Simulation summary

formula	space group	system	functional	remark	result
4H-SiC	P6<sub>3</sub>mc, no. 186	substitutional antimony impurity at the carbon site (SbC), 4H polytype, hexagonal (h) C site, charge +1, no free-carrier scattering, 1e20 defects/cm³	HSE06 (partly with r²SCAN force constants) + T-matrix and Boltzmann transport	the same calculation in r2SCAN missed its lab check on dopants that give free carriers; the defect's scattering is probably a little low; from a small supercell, whose images affect the defect strongly	300 K lattice thermal conductivity k<sub>⊥c</sub> 157 W/(m K); lattice thermal conductivity along the c axis at room temperature 140 W/(m K)
β-Si<sub>3</sub>N<sub>4</sub>	P6<sub>3</sub>/m, no. 176	substitutional phosphorus impurity at the nitrogen site (PN), 6h N site, charge +1, 1 unpaired electron, no free-carrier scattering, 1e20 defects/cm³, averaged over directions	r²SCAN + T-matrix and Boltzmann transport	this method missed its lab check on dopants that give free carriers; leaves out scattering by the defect's spin or reorientation; this method makes the pure crystal's conductivity far too high	lattice thermal conductivity at room temperature with defect scattering from the mass difference only 166 W/(m K)
wurtzite AlN	P63mc	Mn on Al's site, charge -1, 5 unpaired electrons, no free-carrier scattering, 1e20 defects/cm³, averaged over directions	PBEsol (partly with r²SCAN force constants) + T-matrix and Boltzmann transport	the same calculation in r2SCAN missed its lab check on dopants that give free carriers; leaves out scattering by the defect's spin or reorientation	lattice thermal conductivity at room temperature with defect scattering from the mass difference only 211 W/(m K)
bixbyite In<sub>2</sub>O<sub>3</sub>	-	substitutional phosphorus impurity at the oxygen site (PO), charge +1, P relaxed off the site, no free-carrier scattering, 1e20 defects/cm³	r²SCAN + T-matrix and Boltzmann transport	this method missed its lab check on dopants that give free carriers	lattice thermal conductivity at room temperature with defect scattering from the mass difference only 13.4 W/(m K)
AlAs	-	substitutional gallium impurity at the aluminum site (GaAl), neutral	r²SCAN + T-matrix and Boltzmann transport	this method missed its lab check	lattice thermal conductivity (LTC) with 1 × 10^17 defects/cm^3 at room temperature 100 W/(m K); lattice thermal conductivity at room temperature for a defect concentration of 1 × 10¹⁸ cm⁻³ 99.5 W/(m K); lattice heat conductivity for 1 × 10¹⁹ defects per cubic centimeter at room temperature 91.3 W/(m K); κ<sub>L</sub> at room temperature with 1 × 10²⁰ defects/cm³ 58.7 W/(m K); lattice thermal conductivity κ<sub>L</sub> (300 K, 1e21 defects/cm³) 25.4 W/(m K)
ZnInGaO4	R3m	Zr on Zn's site, ordered model, charge +2, no free-carrier scattering, 1e20 defects/cm³, averaged over directions	HSE06 (partly with r²SCAN force constants) + T-matrix and Boltzmann transport	the same calculation in r2SCAN missed its lab check on dopants that give free carriers; the defect's scattering is probably a little low; the real, disordered material conducts heat much less well	κ<sub>L</sub> (300 K, defect IFC perturbation only) 22.7 W/(m K)
GaAs	-	substitutional chromium impurity at the gallium site (CrGa), charge -1, 4 unpaired electrons, no free-carrier scattering	r²SCAN + T-matrix and Boltzmann transport	this method missed its lab check on dopants that give free carriers; the defect's scattering is probably a little low; leaves out scattering by the defect's spin or reorientation; rough, as its electronic state depends on the k-points; sensitive to a small gap between the defect's levels	lattice thermal conductivity (LTC) with 1 × 10^17 defects/cm^3 at room temperature 42.1 W/(m K); lattice thermal conductivity at room temperature for a defect concentration of 1 × 10¹⁸ cm⁻³ 39.3 W/(m K); lattice heat conductivity for 1 × 10¹⁹ defects per cubic centimeter at room temperature 30.1 W/(m K); κ<sub>L</sub> at room temperature with 1 × 10²⁰ defects/cm³ 16.0 W/(m K); lattice thermal conductivity κ<sub>L</sub> (300 K, 1e21 defects/cm³) 5.31 W/(m K)
InP	-	substitutional hydrogen impurity at the phosphorus site (HP), neutral, H relaxed off the site, like an interstitial beside a vacancy, 1e20 defects/cm³	PBEsol (partly with r²SCAN force constants) + T-matrix and Boltzmann transport	the same calculation in r2SCAN missed its lab check	300 K lattice thermal conductivity with phonon MFPs boundary-limited to 20 nm 3.00 W/(m K); 300 K lattice thermal conductivity with phonon MFPs boundary-limited to 100 nm 5.28 W/(m K); 300 K lattice thermal conductivity with phonon MFPs boundary-limited to 1000 nm 8.63 W/(m K)